First-principles data

cadmium selenide (No. 160)
functional: r2SCAN+rVV10
remark: without LO-TO splitting
highest zone-center phonon: 194 cm⁻¹

TiTaN2 (No. 123)
functional: r2SCAN
remark: has imaginary modes; without LO-TO splitting
highest zone-center phonon: 532 cm⁻¹

K2ZnP4O12 (Cc)
functional: r2SCAN
remark: without LO-TO splitting
highest zone-center phonon: 1302 cm⁻¹

Ag3In(PO4)2 (No. 12)
functional: r2SCAN
remark: has imaginary modes; without LO-TO splitting
highest zone-center phonon: 1086 cm⁻¹

lanthanum tantalum oxynitride (No. 14)
functional: r2SCAN
remark: without LO-TO splitting
highest zone-center phonon: 943 cm⁻¹

Tl3ZnCl5 (No. 140)
functional: r2SCAN+rVV10
remark: has imaginary modes; without LO-TO splitting
highest zone-center phonon: 293 cm⁻¹

γ-calcium orthogermanate
functional: r2SCAN
remark: without LO-TO splitting
highest zone-center phonon: 753 cm⁻¹

In5GaS6 (No. 11)
functional: r2SCAN
remark: has imaginary modes; without LO-TO splitting
highest zone-center phonon: 342 cm⁻¹